Relaxed structures from a DFT study of S on Te's site at the Zn core of the 30° Shockley partial in ZnTe (F-43m)

They can include metastable forms and reference structures, such as a clean host or a free molecule. Learned potentials proposed many of the starting structures, and made any amorphous part.

The defect in the perfect supercell (STe287Zn288, charge -2), relaxed in r2SCAN:
576
Lattice="22.469 -21.184 0 22.469 21.184 0 0 0 17.2967" pbc="T T T"
Te 22.465 -18.541 0
Zn 24.962 -17.656 0
Te 17.476 -15.011 0
Te 24.966 -15.007 0.001
Zn 19.972 -14.126 0
Zn 27.463 -14.122 0
Te 12.484 -11.477 0.001
Te 19.973 -11.477 0
Te 27.467 -11.474 0
Zn 14.981 -10.593 0.001
Zn 22.47 -10.593 0.001
Te 14.981 -7.944 0.001
Te 22.472 -7.944 0.001
Te 29.966 -7.942 -0.001
Zn 9.986 -7.063 0.001
Zn 17.478 -7.061 0.001
Zn 24.969 -7.061 0.001
Te 9.985 -4.414 0.001
Te 17.478 -4.412 0.001
Te 24.973 -4.413 0.001
Zn 4.986 -3.533 0.001
Zn 12.482 -3.53 0.001
Zn 19.976 -3.53 0.001
Zn 27.472 -3.533 0.001
Te 4.99 -0.884 0
Te 12.483 -0.881 0.001
Te 19.974 -0.881 0.001
Te 27.467 -0.885 0
Te 42.429 -0.89 -0.001
Zn 7.487 0.001 0.001
Zn 14.979 0.003 0.001
Zn 22.472 0 0.001
Te 7.489 2.65 0.001
Te 22.471 2.648 0.001
Te 29.962 2.643 0
Te 37.449 2.64 -0.001
Te 14.979 2.652 0.001
Zn 9.986 3.536 0
Zn 17.476 3.538 0.001
Zn 24.969 3.529 0.001
Zn 32.461 3.522 0.002
Te 9.988 6.185 0
Te 17.474 6.187 0
Te 24.968 6.177 0.001
Te 32.458 6.171 0.001
Zn 12.483 7.074 -0.001
Zn 19.972 7.064 0
Zn 27.465 7.058 0.001
Zn 34.953 7.058 0.001
Te 12.484 9.724 -0.001
Te 19.971 9.712 0
Te 27.464 9.707 0.001
Zn 22.468 10.592 0
Zn 29.961 10.588 0.001
Te 22.466 13.239 0
Te 29.959 13.237 0.001
Zn 17.464 14.13 0.001
Zn 24.962 14.121 0
Te 24.957 16.769 0
Zn 22.458 21.178 -0.001
Te 36.196 -4.411 2.099
Zn 31.252 -3.537 2.135
Zn 33.725 -0.041 2.136
Te 16.217 9.735 2.147
Te 21.194 16.772 2.147
Zn 21.219 -17.656 2.162
Te 21.221 -15.007 2.163
Te 28.711 -15.006 2.163
Zn 16.229 -14.127 2.162
Zn 23.718 -14.123 2.162
Te 16.229 -11.477 2.163
Te 23.72 -11.475 2.163
Te 31.208 -11.473 2.163
Zn 11.236 -10.595 2.163
Zn 18.726 -10.593 2.163
Zn 26.217 -10.591 2.161
Zn 33.704 -10.586 2.163
Te 11.235 -7.946 2.163
Te 18.727 -7.944 2.163
Te 26.22 -7.943 2.162
Te 33.707 -7.94 2.159
Zn 13.732 -7.062 2.163
Zn 21.224 -7.061 2.163
Zn 28.718 -7.059 2.16
Zn 36.206 -7.053 2.155
Te 6.237 -4.415 2.163
Te 13.732 -4.413 2.163
Te 21.226 -4.412 2.164
Te 28.742 -4.413 2.152
Zn 8.735 -3.531 2.163
Zn 16.229 -3.529 2.163
Zn 23.724 -3.532 2.164
Zn 38.69 -3.54 2.155
Te 1.242 -0.886 2.161
Te 8.736 -0.883 2.163
Te 16.228 -0.88 2.163
Te 23.722 -0.883 2.163
Te 31.218 -0.891 2.155
Te 38.694 -0.888 2.159
Zn 3.739 -0.003 2.162
Zn 11.233 0.002 2.163
Zn 18.726 0.003 2.163
Zn 26.22 -0.002 2.163
Zn 41.187 -0.003 2.163
Te 3.743 2.646 2.163
Te 26.217 2.646 2.163
Te 33.714 2.618 2.152
Te 41.192 2.645 2.163
Te 11.234 2.651 2.162
Te 18.724 2.652 2.163
Zn 6.239 3.53 2.163
Zn 13.73 3.537 2.162
Zn 21.222 3.532 2.163
Zn 28.715 3.526 2.163
Zn 36.201 3.523 2.16
Te 13.731 6.186 2.161
Te 21.22 6.18 2.163
Te 28.714 6.175 2.163
Te 36.202 6.172 2.162
Zn 8.738 7.063 2.163
Zn 16.224 7.083 2.157
Zn 23.718 7.06 2.163
Zn 31.212 7.055 2.164
Te 23.717 9.709 2.163
Te 31.209 9.704 2.164
Zn 18.719 10.597 2.16
Zn 26.214 10.59 2.163
Te 18.718 13.245 2.158
Te 26.212 13.238 2.163
Zn 21.214 14.125 2.16
Zn 28.709 14.12 2.163
Zn 23.697 17.649 2.157
Te 22.468 -18.537 4.325
Zn 24.964 -17.655 4.325
Te 17.478 -15.007 4.325
Te 24.966 -15.006 4.325
Zn 19.974 -14.123 4.325
Zn 27.462 -14.123 4.325
Te 12.485 -11.479 4.325
Te 19.975 -11.475 4.325
Te 27.463 -11.475 4.325
Zn 14.981 -10.594 4.324
Zn 22.472 -10.592 4.325
Zn 29.96 -10.592 4.325
Te 14.981 -7.945 4.325
Te 22.474 -7.943 4.325
Te 29.962 -7.945 4.324
Zn 9.985 -7.063 4.325
Zn 17.478 -7.061 4.325
Zn 24.972 -7.061 4.324
Zn 32.46 -7.065 4.322
Te 9.984 -4.414 4.326
Te 17.479 -4.412 4.325
Te 24.981 -4.413 4.322
Te 32.466 -4.418 4.318
Te 39.938 -4.413 4.321
Zn 4.985 -3.533 4.324
Zn 12.481 -3.53 4.325
Zn 19.977 -3.529 4.326
Zn 27.484 -3.536 4.315
Zn 34.964 -3.539 4.293
Te 4.989 -0.885 4.324
Te 12.482 -0.881 4.325
Te 19.974 -0.88 4.326
Te 27.472 -0.887 4.323
Te 34.959 -0.892 4.319
Te 42.439 -0.884 4.324
Zn 7.486 -0.002 4.325
Zn 14.979 0.004 4.325
Zn 22.473 0 4.326
Zn 29.971 -0.009 4.321
Zn 37.453 -0.004 4.322
Te 7.488 2.647 4.325
Te 22.47 2.648 4.325
Te 29.966 2.64 4.323
Te 37.451 2.645 4.324
Te 14.979 2.652 4.324
Zn 9.985 3.531 4.325
Zn 17.475 3.54 4.324
Zn 24.969 3.529 4.326
Zn 32.468 3.512 4.315
Zn 39.946 3.529 4.325
Te 9.986 6.179 4.325
Te 17.471 6.19 4.32
Te 24.967 6.177 4.325
Te 32.461 6.164 4.322
Zn 12.482 7.064 4.324
Zn 19.971 7.065 4.324
Zn 27.465 7.057 4.326
Zn 34.954 7.056 4.324
Te 12.482 9.712 4.324
Te 19.969 9.713 4.322
Te 27.463 9.706 4.326
Zn 14.978 10.599 4.322
Zn 22.466 10.593 4.324
Zn 29.96 10.587 4.326
Te 14.976 13.246 4.321
Te 22.464 13.242 4.322
Te 29.958 13.237 4.325
Zn 17.473 14.124 4.323
Zn 24.962 14.122 4.324
Te 24.955 16.77 4.32
Zn 19.965 17.651 4.321
Zn 22.466 21.182 4.324
Zn 21.221 -17.654 6.487
Te 21.222 -15.006 6.487
Te 28.71 -15.006 6.487
Zn 16.229 -14.124 6.487
Zn 23.719 -14.123 6.487
Te 16.229 -11.476 6.487
Te 23.72 -11.475 6.487
Te 31.207 -11.475 6.487
Zn 11.236 -10.595 6.487
Zn 18.726 -10.592 6.487
Zn 26.216 -10.592 6.487
Te 11.235 -7.946 6.487
Te 18.727 -7.943 6.487
Te 26.219 -7.944 6.487
Te 33.705 -7.944 6.487
Zn 13.732 -7.062 6.487
Zn 21.225 -7.06 6.487
Zn 28.717 -7.063 6.487
Zn 36.2 -7.056 6.486
Te 6.234 -4.415 6.487
Te 13.732 -4.413 6.487
Te 21.23 -4.412 6.487
Te 28.723 -4.416 6.487
Te 36.196 -4.411 6.486
Zn 8.732 -3.532 6.487
Zn 16.229 -3.529 6.487
Zn 23.731 -3.533 6.486
Zn 31.221 -3.536 6.486
Zn 38.692 -3.533 6.486
Te 1.245 -0.884 6.487
Te 8.735 -0.884 6.487
Te 16.228 -0.88 6.487
Te 23.724 -0.884 6.487
Te 31.216 -0.889 6.487
Te 38.697 -0.884 6.487
Zn 3.741 -0.002 6.487
Zn 11.233 0 6.487
Zn 18.725 0.006 6.487
Zn 26.223 -0.005 6.486
Zn 33.714 -0.011 6.486
Zn 41.193 -0.001 6.487
Te 3.743 2.647 6.487
Te 11.233 2.648 6.487
Te 26.219 2.644 6.487
Te 33.71 2.638 6.487
Te 41.194 2.647 6.487
Te 18.722 2.655 6.487
Zn 6.24 3.53 6.487
Zn 13.73 3.533 6.487
Zn 21.221 3.533 6.487
Zn 28.718 3.523 6.486
Zn 36.204 3.526 6.487
Te 13.73 6.181 6.487
Te 21.219 6.181 6.487
Te 28.715 6.172 6.487
Te 36.203 6.175 6.487
Zn 31.214 7.049 6.487
Zn 8.738 7.061 6.487
Zn 16.227 7.067 6.487
Zn 23.717 7.062 6.487
Te 16.224 9.715 6.486
Te 23.715 9.71 6.487
Te 31.21 9.7 6.487
Zn 11.235 10.593 6.487
Zn 18.721 10.594 6.486
Zn 26.213 10.591 6.487
Te 18.721 13.242 6.486
Te 26.211 13.239 6.487
Zn 21.217 14.123 6.486
Zn 28.708 14.121 6.487
Te 21.214 16.771 6.486
Zn 23.711 17.651 6.487
Te 22.469 -18.537 8.65
Te 17.477 -15.007 8.649
Te 24.966 -15.006 8.65
Zn 19.974 -14.123 8.65
Zn 27.463 -14.123 8.65
Te 12.485 -11.479 8.649
Te 19.974 -11.475 8.649
Te 27.464 -11.475 8.65
Zn 14.981 -10.594 8.65
Zn 22.471 -10.592 8.65
Zn 29.96 -10.592 8.65
Te 14.981 -7.945 8.649
Te 22.473 -7.943 8.649
Zn 9.986 -7.063 8.649
Zn 17.478 -7.061 8.649
Zn 24.971 -7.061 8.65
Te 9.984 -4.414 8.649
Te 17.479 -4.412 8.649
Zn 12.482 -3.53 8.649
Zn 19.977 -3.529 8.648
Te 12.482 -0.882 8.65
Te 19.975 -0.88 8.649
Te 42.439 -0.884 8.65
Zn 7.486 -0.001 8.65
Zn 14.979 0.003 8.649
Zn 22.473 0 8.648
Te 7.488 2.647 8.65
Te 22.471 2.648 8.648
Te 37.451 2.644 8.65
Zn 9.985 3.531 8.65
Zn 24.969 3.529 8.648
Zn 39.946 3.529 8.649
Te 9.986 6.179 8.65
Te 24.967 6.177 8.648
Zn 12.482 7.065 8.65
Zn 19.97 7.065 8.649
Zn 27.465 7.058 8.648
Zn 34.954 7.056 8.65
Te 12.482 9.712 8.65
Te 27.463 9.706 8.648
Zn 22.465 10.594 8.649
Zn 29.961 10.587 8.647
Te 29.959 13.236 8.649
Zn 17.473 14.125 8.649
Zn 24.961 14.122 8.649
Zn 22.466 21.182 8.65
Zn 24.965 -17.655 8.65
Te 29.963 -7.945 8.65
Zn 32.461 -7.065 8.653
Te 24.98 -4.413 8.651
Te 32.466 -4.418 8.654
Te 39.939 -4.413 8.65
Zn 4.983 -3.533 8.651
Zn 27.483 -3.536 8.657
Zn 34.963 -3.538 8.678
Te 4.989 -0.885 8.65
Te 27.471 -0.887 8.651
Te 34.96 -0.891 8.654
Zn 29.97 -0.008 8.653
Zn 37.454 -0.004 8.653
Te 29.966 2.64 8.651
Te 14.978 2.652 8.65
Zn 17.474 3.54 8.65
Zn 32.467 3.512 8.657
Te 17.471 6.19 8.654
Te 32.461 6.164 8.652
Te 19.968 9.713 8.651
Zn 14.978 10.598 8.652
Te 14.976 13.246 8.65
Te 22.464 13.242 8.65
Te 24.953 16.77 8.654
Zn 19.967 17.651 8.652
Zn 21.219 -17.656 10.811
Te 21.221 -15.007 10.812
Te 28.711 -15.005 10.812
Zn 16.229 -14.126 10.813
Zn 23.718 -14.123 10.812
Te 16.229 -11.477 10.812
Te 23.72 -11.475 10.812
Te 31.209 -11.473 10.812
Zn 11.236 -10.595 10.811
Zn 18.726 -10.593 10.812
Zn 26.217 -10.591 10.812
Zn 33.704 -10.585 10.811
Te 11.235 -7.946 10.811
Te 18.727 -7.944 10.812
Te 26.22 -7.943 10.812
Te 33.708 -7.939 10.816
Zn 13.732 -7.062 10.811
Zn 21.224 -7.061 10.812
Zn 28.718 -7.06 10.813
Zn 36.208 -7.052 10.815
Te 6.237 -4.415 10.812
Te 13.731 -4.413 10.811
Te 21.226 -4.412 10.811
Te 28.741 -4.413 10.821
Zn 8.734 -3.531 10.812
Zn 16.229 -3.529 10.81
Zn 23.724 -3.532 10.81
Zn 31.251 -3.537 10.835
Zn 38.691 -3.542 10.815
Te 1.241 -0.886 10.814
Te 8.736 -0.883 10.812
Te 16.228 -0.88 10.811
Te 23.722 -0.883 10.811
Te 31.218 -0.89 10.819
Te 38.694 -0.889 10.816
Zn 3.739 -0.003 10.812
Zn 11.233 0.002 10.812
Zn 18.725 0.003 10.81
Zn 26.22 -0.002 10.811
Zn 33.724 -0.04 10.835
Zn 41.186 -0.004 10.81
Te 3.743 2.646 10.813
Te 26.217 2.646 10.811
Te 33.714 2.619 10.822
Te 41.192 2.645 10.812
Te 11.234 2.651 10.812
Te 18.723 2.652 10.811
Zn 6.239 3.53 10.812
Zn 13.73 3.537 10.812
Zn 21.221 3.532 10.81
Zn 28.715 3.526 10.811
Zn 36.201 3.523 10.813
Te 13.731 6.186 10.814
Te 21.22 6.18 10.811
Te 28.714 6.175 10.811
Te 36.202 6.172 10.812
Zn 8.739 7.063 10.812
Zn 16.223 7.083 10.817
Zn 23.718 7.061 10.81
Zn 31.211 7.055 10.81
Te 16.217 9.735 10.827
Te 23.717 9.709 10.81
Te 31.209 9.704 10.81
Zn 18.719 10.597 10.813
Zn 26.214 10.59 10.81
Te 18.718 13.244 10.814
Te 26.212 13.238 10.811
Zn 21.214 14.125 10.813
Zn 28.709 14.12 10.81
Te 21.194 16.772 10.827
Zn 23.696 17.649 10.817
Te 36.195 -4.41 10.872
Te 22.464 -18.541 12.974
Zn 24.961 -17.656 12.974
Te 17.477 -15.011 12.974
Te 24.965 -15.007 12.974
Zn 19.973 -14.126 12.975
Zn 27.462 -14.122 12.975
Te 12.484 -11.478 12.973
Te 19.974 -11.477 12.974
Te 27.466 -11.474 12.974
Zn 14.981 -10.593 12.973
Zn 22.471 -10.593 12.974
Zn 29.963 -10.589 12.976
Te 14.981 -7.945 12.973
Te 22.472 -7.944 12.974
Te 29.965 -7.942 12.975
Zn 9.986 -7.062 12.973
Zn 17.477 -7.061 12.973
Zn 24.97 -7.062 12.974
Zn 32.459 -7.054 12.982
Te 9.985 -4.414 12.973
Te 17.478 -4.412 12.973
Te 24.974 -4.414 12.973
Te 32.52 -4.412 13.003
Te 39.883 -4.412 13.009
Zn 4.987 -3.533 12.974
Zn 12.482 -3.53 12.973
Zn 19.976 -3.529 12.973
Zn 27.473 -3.533 12.972
Te 4.99 -0.884 12.974
Te 12.482 -0.881 12.974
Te 19.974 -0.881 12.973
Te 27.468 -0.885 12.974
Te 34.972 -0.943 13.003
Te 42.428 -0.889 12.975
Zn 7.487 0.001 12.974
Zn 14.979 0.003 12.974
Zn 22.472 0 12.972
Zn 29.967 -0.005 12.978
Zn 37.443 -0.006 12.982
Zn 44.927 -0.006 12.975
Te 7.49 2.65 12.975
Te 22.47 2.648 12.973
Te 29.963 2.643 12.974
Te 37.449 2.64 12.975
Te 14.979 2.652 12.974
Zn 9.986 3.536 12.974
Zn 17.476 3.538 12.973
Zn 24.968 3.529 12.972
Zn 32.462 3.521 12.972
Zn 39.945 3.524 12.976
Te 9.988 6.185 12.975
Te 17.474 6.187 12.974
Te 24.967 6.177 12.972
Te 32.459 6.171 12.973
Zn 12.484 7.074 12.975
Zn 19.972 7.064 12.973
Zn 27.464 7.058 12.972
Zn 34.954 7.057 12.973
Te 12.484 9.724 12.975
Te 19.972 9.712 12.973
Te 27.463 9.707 12.972
Zn 14.967 10.64 12.992
Zn 22.469 10.592 12.973
Zn 29.96 10.589 12.973
Te 22.466 13.239 12.973
Te 29.959 13.238 12.973
Te 14.956 13.298 13.009
Zn 17.465 14.13 12.97
Zn 24.963 14.121 12.973
Te 24.958 16.769 12.975
Zn 19.924 17.648 12.992
Zn 35.07 -3.613 13.169
Zn 21.206 -17.668 15.136
Te 21.217 -15.016 15.136
Te 28.717 -14.998 15.135
Zn 16.229 -14.126 15.135
Zn 23.713 -14.128 15.136
Te 16.229 -11.477 15.136
Te 23.718 -11.478 15.136
Te 31.227 -11.452 15.135
Zn 11.236 -10.594 15.136
Zn 18.725 -10.593 15.135
Zn 26.215 -10.594 15.136
Zn 33.726 -10.546 15.135
Te 11.235 -7.946 15.135
Te 18.726 -7.944 15.136
Te 26.218 -7.945 15.136
Te 33.747 -7.887 15.135
Zn 13.732 -7.061 15.136
Zn 21.223 -7.061 15.135
Zn 28.715 -7.061 15.135
Zn 36.199 -6.813 15.133
Te 6.238 -4.415 15.136
Te 13.732 -4.413 15.136
Te 21.224 -4.413 15.135
Te 28.72 -4.414 15.135
S 36.199 -4.412 15.133
Zn 38.464 -3.612 15.133
Zn 8.735 -3.531 15.136
Zn 16.229 -3.529 15.136
Zn 23.723 -3.532 15.135
Zn 31.219 -3.542 15.134
Te 1.242 -0.885 15.135
Te 8.737 -0.882 15.136
Te 16.229 -0.88 15.136
Te 23.72 -0.883 15.135
Te 31.217 -0.89 15.136
Te 38.658 -0.943 15.135
Zn 3.74 0 15.135
Zn 11.234 0.002 15.136
Zn 18.726 0.003 15.136
Zn 26.218 -0.002 15.135
Zn 33.718 -0.007 15.134
Zn 41.158 -0.038 15.135
Te 3.744 2.648 15.136
Te 26.216 2.646 15.135
Te 33.708 2.639 15.135
Te 41.179 2.62 15.136
Te 11.235 2.651 15.136
Te 18.724 2.652 15.136
Zn 6.241 3.536 15.136
Zn 13.731 3.537 15.136
Zn 21.222 3.532 15.135
Zn 28.714 3.527 15.135
Zn 36.202 3.526 15.135
Te 13.731 6.186 15.136
Te 21.222 6.18 15.135
Te 28.712 6.176 15.135
Te 36.202 6.175 15.135
Zn 8.745 7.081 15.135
Zn 16.226 7.075 15.135
Zn 23.719 7.06 15.135
Zn 31.211 7.055 15.135
Te 16.224 9.725 15.135
Te 23.718 9.708 15.135
Te 31.209 9.705 15.135
Zn 18.724 10.598 15.135
Zn 26.215 10.59 15.135
Te 18.717 13.244 15.134
Te 26.213 13.238 15.135
Zn 21.214 14.12 15.134
Zn 28.71 14.121 15.135
Te 21.205 16.767 15.135
Zn 23.704 17.65 15.135
Zn 35.068 -3.612 17.099
Zn 29.964 -10.589 17.295
Zn 32.46 -7.055 17.289
Te 32.52 -4.413 17.265
Te 39.882 -4.411 17.259
Te 34.973 -0.944 17.265
Zn 29.966 -0.005 17.293
Zn 37.444 -0.007 17.288
Zn 39.944 3.524 17.295
Zn 14.968 10.64 17.278
Te 14.956 13.299 17.259
Zn 19.924 17.648 17.278
